Formula & Symmetry & System & Theory & Average volume per atom [Å³/atom] \\
\hline
C$_{3}$H$_{6}$S & P2$_{1}$/c, #14 & at 1.5 GPa & rVV10 & 8.8 \\